Y2ScInN4 (space group C2) | r²SCAN | average electron effective mass 0.30 m_e
monoclinic Cs2Ba2STe2 (space group C2/m) | r²SCAN | average electron effective mass 0.30 m_e
orthorhombic YZrNO2 (space group I2_12_12_1), under 12 GPa | PBEsol | average electron effective mass 0.53 m_e
monoclinic W3Se3S2Te (space group Cm), under +6.75% shear between [100] and [010] | vdW-DF-cx | average electron effective mass 0.63 m_e
tetragonal Pb2OPo (space group P4/nmm) | PBEsol (remark: doubtful) | average electron effective mass 0.41 m_e
C4H10Te (space group P1) | HSE06+D3(BJ) | average electron effective mass 0.76 m_e
orthorhombic Pb4SnSe2Te3 (space group Imm2), under biaxial strain of +4.5% in the (010) plane, other dimensions fixed | PBEsol | average electron effective mass 0.15 m_e
orthorhombic C5BCl2MnO5 (space group Fdd2), under 1 GPa | r²SCAN+D3(BJ) | average electron effective mass 2.14 m_e
beta-tetrathiafulvalene (C6H4S4), under 1 GPa | MGGAC (remark: doubtful) | average electron effective mass 2.35 m_e
orthorhombic lead zinc sulfide (Pb2ZnS3) (space group Amm2) | r²SCAN | average electron effective mass 0.51 m_e
MgSc2S4 (space group R-3m), +3.6% shear strain between [11-20] and [1-100] | HSE06+D3(BJ) | average electron effective mass 1.51 m_e
C10H10O4S2 (space group P-1), at 4 GPa | rVV10 (remark: doubtful) | average electron effective mass 1.43 m_e
monoclinic C5H5BO4 (space group P2_1/c), -1.2% isotropic strain within the (001) plane | r²SCAN+D3(BJ) | average electron effective mass 5.02 m_e
orthorhombic SbTaO4 (space group Cmc2_1) | mBJ | average electron effective mass 1.63 m_e
monoclinic Cu2SiSe3 (space group Cc) | PBEsol (remark: doubtful: the gap is so narrow that the bands may be inverted) | average electron effective mass 0.06 m_e
rhombohedral sodium scandium indium chloride (Na2ScInCl6) (space group R3), +0.75% uniaxial strain parallel to [1-100] | r²SCAN (remark: doubtful) | average electron effective mass 5.49 m_e